First-principles data

| Compound | System | Functional | Bond distance of the new O-Co bond in the final state [angstrom] |
|---|---|---|---|
| (0001) surface of wurtzite CoO bearing 5.7 bridging OH groups per square nanometre, representing cobalt native oxide | reaction C5H7O2* + H2O → Hacac + OH* at a full inhibitor layer of acetylacetone (enol) (bound by Hacac + OH* → C5H7O2* + H2O; 2.8 per nm²), in-plane cell area 1.40 nm² | r2SCAN+rVV10 | 2.04 |